Calculated properties

rev-vdW-DF2//r2SCAN+rVV10 gives the reaction Hf-O-H* + ZnEt2 → Hf-O-ZnEt* + C2H6 (next cycle's ligand exchange; following O-H* + HfCl4 → O-HfCl3* + HCl and then O-HfCl3* + H2O → O-HfCl2(OH)* + HCl and then O-HfCl2(OH)* + H2O → O-HfCl(OH)2* + HCl and then O-HfCl(OH)2* + H2O → O-Hf(OH)3* + HCl; the grafted Hf is bonded to one O and one OH of the surface) on α-cristobalite SiO2(101) with single silanols (one OH per surface Si) at 4.9 per nm² (1.63 nm² cell) (remark: not checked against measurements) a reactant adsorption energy (negative if bound) of -0.56 eV, a reaction energy after desorption of the gaseous product, relative to the separated reactants of -1.19 eV, an energy change from the separated reactants to the separated products, at the energetically preferred site found of -1.26 eV, a product-complex energy relative to the separated reactants (products adsorbed, not yet desorbed) of -1.41 eV and a desorption energy of the gaseous product of 0.22 eV. transition-state theory on optB88-vdW//r2SCAN+rVV10 gives tricarbonyl(trimethylenemethane)ruthenium adsorbed on a full inhibitor layer of 3-hexyne (bound by hexyne + H* → C6H11*; 2.5 per nm²) on a-HfO2 with an OH site density of 6.7 sites/nm² (1.19 nm² cell) (remark: not checked against measurements; one patch of a glass that a learned potential made; with estimated vibrations) an Arrhenius parameter E_a of molecular desorption at 250 °C of 0.68 eV, a log10 of the molecular desorption rate constant in s⁻¹ at 150 °C of 9.5, a log10 of the molecular desorption rate constant in s⁻¹ at 250 °C of 11.1 and a log10 of the molecular desorption rate constant in s⁻¹ at 350 °C of 12.1. r²SCAN gives an O atom (bonded to 2 Ga and 1 Zn at 1.86 to 2.01 Å) in amorphous-phase InGaZnO4 (defect-free, quenched sample 8) (remark: such values missed their lab check; a learned potential made the glass) a ¹⁷O quadrupole coupling C_Q (eQV_zz/h) of 4.07 MHz and a quadrupole asymmetry parameter η of 0.83. r2SCAN+rVV10//rev-vdW-DF2 gives CCHCHCO(a) → CHCHC(a) + CO(a) on the ruthenium (10-11) surface (remark: not checked against measurements) a reaction energy E_rxn, non-interacting separate adsorbates of -0.46 eV.